1. periodic (001) heterostructure of rutile-structured TiO2 and SiO2, 5 and 1 cation planes in turn, stress-free, space group C2/m, the ideal rutile cell's axes a ≤ b, single domain at 0 K and fixed strain: r2SCAN+rVV10 with PBEsol's Born charges and ε∞ (remark: this method missed its lab check; undoped rutile TiO2 comes out much too soft) permittivity between fields of ±1 MV/cm (normal to the layers) 108, polarization induced by 1 MV/cm (normal to the layers) 9.47 μC/cm², energy density stored at 1 MV/cm (normal to the layers) 4.63 J/cm³
2. Ir3 La7 in P6_3mc, No. 186, r2SCAN structure: HSE06 + Boltzmann transport with a constant mean free path (remark: the same calculation in r2SCAN missed its lab check) ordinary weak-field Hall coefficient at 295 K (negative if electron-like) (field along a) 4.49 ×10⁻¹⁰ m³/C, ordinary weak-field Hall coefficient at 295 K (negative if electron-like) (field along c) 14.5 ×10⁻¹⁰ m³/C, ordinary weak-field Hall coefficient at 295 K (negative if electron-like) (averaged over directions) 7.84 ×10⁻¹⁰ m³/C
3. gas-phase reaction PH2(SMe) → PH + MeSH: transition-state theory on CCSD(T)//PBE0-D3(BJ) (remark: not checked against measurements; the products need a change of spin) log10 of the high-pressure rate constant in s⁻¹ (200 °C) -11.2, log10 of the high-pressure rate constant in s⁻¹ (300 °C) -6.9, log10 of the high-pressure rate constant in s⁻¹ (400 °C) -3.8
4. gas-phase reaction Pt(OAc)2 → Pt(OAc) + OAc: a collision-limit estimate on ωB97M-V//PBE0-D3(BJ) (remark: not checked against measurements) log10 of an upper bound on the high-pressure rate constant in s⁻¹ (200 °C) -28.9, log10 of an upper bound on the high-pressure rate constant in s⁻¹ (300 °C) -20.2, log10 of an upper bound on the high-pressure rate constant in s⁻¹ (400 °C) -14.0